DFT results

Calculations on the (10-1) surface plane of Sc3AgN in C2/c, #15 with r2SCAN yield a surface energy of 1.68 J/m2. With HSE06, we obtain for CuMg2InSe4 in I-42m, #121 a calculated band gap of 1.86 eV. Calculations on AgHg2InS4 in I-42m with r2SCAN+rVV10 yield a shear modulus of 13 GPa and a Young's modulus of 36 GPa. Calculations on Ag2HgGeSeS3 in Pmn21, #31 with r2SCAN+rVV10 yield a mean surface energy of the equilibrium shape of 0.37 J/m² and a share of the equilibrium shape on its main form of face of 36 %. With DD-r2SCANH with spin-orbit coupling, we obtain for monoclinic LaTaO4 an excess of the least direct gap over the band gap by DD-r2SCANH of 0.11 eV. With r2SCAN, we obtain for Ba3Pd2Zn3 in Cmcm a volume of 27.6 Å³/atom. With r2SCAN, we obtain for TbPd3Au2 in Cmmm, #65 a formation energy of -0.67 eV/atom. Calculations on Sc2AuZn in P4/mmm, #123 with r2SCAN yield a calculated band gap of 0.00 eV. Calculations on CaRu2GeN in Cmcm, #63 with r2SCAN yield a formation energy of -0.54 eV/atom. With r2SCAN, we obtain for the (111) surface of NdMg12 in I4/mmm a surface energy of 0.85 J/m2. Calculations on the (20-25) surface of Tb2FeCo3 in R-3m with r2SCAN yield a surface energy of 1.58 J/m2. Calculations on the (310) surface plane of Ta3Pd in Pm-3n, #223 with r2SCAN yield a work function of 4.08 eV. Calculations on the (021) surface plane of Hf3TiSn4O12 in Pm, #6 with r2SCAN yield a surface energy of 0.70 J/m2. With r2SCAN, we obtain for LiCaBi in Pnma, #62 a shear modulus of 26 GPa and a Young's modulus of 62 GPa. Calculations on TaSn2 in Fddd with PBEsol yield a shear modulus of 56 GPa and a Young's modulus of 144 GPa. With r2SCAN, we obtain for EuRh2B2N in I4/mmm a bulk modulus of 199 GPa. Calculations on Zr4PSe5 in C2/m, #12 with r2SCAN+rVV10 yield a density of 5.69 g/cm³, an energy above competing phases of 104 meV/atom, a cohesive energy of 5.60 eV/atom and a states at Fermi level of 0.37 per eV per atom. Calculations on FeZrSbO6 in P312, #149 with HSE06 yield a largest atomic moment of 4.06 μB, a magnetisation of 0.00 T and a lead of parallel spins over the best other order of -2 meV per magnetic atom. Calculations on Tl3VSe2S2 in Fmm2, #42 with G0W0 with spin-orbit coupling yield a calculated band gap of 2.25 eV. Calculations on NiAu in P4/nmm, #129 with r2SCAN yield a formation energy of 0.09 eV/atom. Calculations on Ag3Hg2In3Te8 in P-4, #81 with r2SCAN+rVV10 yield a shear modulus of 13 GPa and a Young's modulus of 37 GPa. With r2SCAN, we obtain for NaTl-type LiZn in Fd-3m a shear modulus of 30 GPa and a Young's modulus of 75 GPa. With r2SCAN+rVV10, we obtain for ordered KTe0.5S1.5 in Pnma, #62 a shear modulus of 12 GPa and a Young's modulus of 31 GPa. Calculations on ZrTi in Pmma with r2SCAN (remark: the magnetic order is undecided) yield a largest atomic moment of 0.60 μB, a magnetisation of 0.00 T, a size of the spin polarisation at Fermi level of 0.00 % and a lead of parallel spins over the best other order of -5 meV per magnetic atom.